Calculated properties

r²SCAN+rVV10 on r²SCAN geometries run on Si(100)-(2×1), with one H on each dimer atom, then modified (H replaced by Cl: 5.1 per nm²), recoil ejection of Cl from the surface, kick along the outward normal to the Cl atom, which has 1 Cl-Si bond to the surface and is outermost, 1.18 nm² cell at 0 K (remark: the same calculation in r2SCAN missed its lab check on differences between elements' cohesive energies) finished: frozen-atom removal energy (to take neutral Cl far away with every atom frozen) = 4.21 eV